1. ordered Hf0.5Zr0.5O2 in Pc, Y-C pair (Y(Hf)–C(O)), polar orthorhombic phase, Hf and Zr in alternate (001) planes, charge 0, spin 1/2, on the O site with 2 Hf and 2 Zr at a mean 2.19 Å, about C1 symmetry, nucleus: Zr with 7 O at 1.99 to 2.28 Å, 4.54 Å from the atom with the most spin: DD-PBE0 on HSE06 geometries (remark: this charge is never the stable one; the isotropic part is numerically unsure by about 3 MHz; the isotropic part lacks core polarization) ⁹¹Zr isotropic hyperfine coupling constant -5.80 MHz
2. monoclinic ZrO2 in P2_1/c, N-F pair (N(O)–F(O)), charge +1, spin 1/2, on the O site with 3 Zr at a mean 2.09 Å and the O site with 3 Zr at a mean 2.09 Å, about C1 symmetry, nucleus: Zr with 5 O at 2.05 to 2.22 Å, 1 N at 2.13 Å and 1 F at 2.35 Å, 2.13 Å from the atom with the most spin: hybrid DFT (HSE06) (remark: this charge is never the stable one; the isotropic part is numerically unsure by about 3 MHz; the isotropic part lacks core polarization) ⁹¹Zr isotropic hyperfine coupling constant 14.7 MHz